monoclinic Zr₆Ti₂Re (space group #12), (20-1) face | DFT-r2SCAN | E_surf 1.91 J/m²
cubic Co₉Al₇ (space group #221), (110) face | DFT-r2SCAN | E_surf 2.24 J/m²
orthorhombic ZnSnP₂ (space group #33), (110) face | DFT-r2SCAN (remark: may be polar) | E_surf 0.75 J/m²
Ag2SnTeSe2 (space group Cmc21), (100) surface | r2SCAN+rVV10 | E_surf 0.28 J/m²
hexagonal Hf₂IrAl₃ (space group #194), (10-10) face | DFT-PBEsol | E_surf 1.82 J/m²
rhombohedral Sc₅As₃Te₂ (space group #166), (01-15) face | DFT-r2SCAN | E_surf 0.94 J/m²
tetragonal La₂TiIr₄Si₃ (space group #115), (112) face | DFT-r2SCAN | E_surf 1.56 J/m²
orthorhombic MgCoB₄ (space group #55), (211) face, ISPIN = 1 | DFT-r2SCAN | E_surf 2.17 J/m²
WP (space group P-6m2), (20-21) surface | DFT-r2SCAN | E_surf 2.20 J/m²
orthorhombic NaCaMgSbO (space group #47), (001) face | r2SCAN+rVV10 | E_surf 0.64 J/m²
CdSnP8 (space group P-1), (1-11) surface | DFT-r2SCAN | E_surf 0.26 J/m²
orthorhombic HfTi₂N₃ (space group #71), (105) face | DFT-r2SCAN | E_surf 1.86 J/m²
rhombohedral RbPbNb₃WO₁₂ (space group #160), (10-14) face | DFT-r2SCAN | E_surf 0.67 J/m²
orthorhombic HfWRe₂N₆ (space group #38), (100) face | DFT-r2SCAN | E_surf 2.37 J/m²
orthorhombic CoNiPt (space group #40), (013) face | DFT-r2SCAN | E_surf 2.05 J/m²
cubic Ag₃Ge₂Si₃P₆ (space group #217), (211) face | r2SCAN+rVV10 (remark: may be polar) | E_surf 1.22 J/m²